First-principles data

We ran r2SCAN on InIrSe3 [C2/m] (at 600 K) and found that its median speed (heat carriers along the worst direction) is 1.1 km/s and its median lifetime (heat carriers along the worst direction) is 28 ps.
We ran r2SCAN on Ba2SnO2Se2 [I4/mmm, #139] (absolute temperature 300 K) and found that its median speed (heat carriers along the best direction) is 2.2 km/s and its median lifetime (heat carriers along the best direction) is 8.4 ps.
We ran r2SCAN+rVV10 on La2Br5 [P21/m] (at 600 K) and found that its median speed (heat carriers along the best direction) is 1.3 km/s and its median lifetime (heat carriers along the best direction) is 4.7 ps.
When CaTa2O6 [C2/m, #12] (absolute temperature 600 K) is calculated with r2SCAN, the median speed (heat carriers along the worst direction) is 1.5 km/s and the median lifetime (heat carriers along the worst direction) is 5.0 ps.
When GeP2 [Pbam, #55] (absolute temperature 600 K) is calculated with r2SCAN+rVV10, the median speed (heat carriers along the worst direction) is 0.93 km/s and the median lifetime (heat carriers along the worst direction) is 23 ps.
We ran r2SCAN on RbGeIO6 [P312, #149] (absolute temperature 300 K) and found that its median speed (heat carriers along the worst direction) is 1.7 km/s and its median lifetime (heat carriers along the worst direction) is 12 ps.
When MnGeSe3 [R-3, #148] (absolute temperature 300 K) is calculated with r2SCAN+rVV10, the median speed (heat carriers along the worst direction) is 1.4 km/s and the median lifetime (heat carriers along the worst direction) is 25 ps.
When Mn3PtS8 [R-3m, #166] (absolute temperature 300 K) is calculated with r2SCAN+rVV10, the median speed (heat carriers along the best direction) is 2.4 km/s and the median lifetime (heat carriers along the best direction) is 37 ps.
When YCuZnP2 [P3m1, #156] (absolute temperature 300 K) is calculated with r2SCAN, the median speed (heat carriers along the worst direction) is 2.1 km/s and the median lifetime (heat carriers along the worst direction) is 17 ps.
When Sr2GaSbSe5 [Cmc21] (at 300 K) is calculated with r2SCAN+rVV10, the median speed (heat carriers along the worst direction) is 1.3 km/s and the median lifetime (heat carriers along the worst direction) is 9.7 ps.
When Lu(OH)2Cl [P21/m, #11] (absolute temperature 300 K) is calculated with r2SCAN+rVV10, the median speed (heat carriers along the worst direction) is 1.8 km/s and the median lifetime (heat carriers along the worst direction) is 25 ps.
We ran r2SCAN+rVV10 on GeTeSe [P1] (at 600 K) and found that its median speed (heat carriers along the best direction) is 1.4 km/s and its median lifetime (heat carriers along the best direction) is 3.0 ps.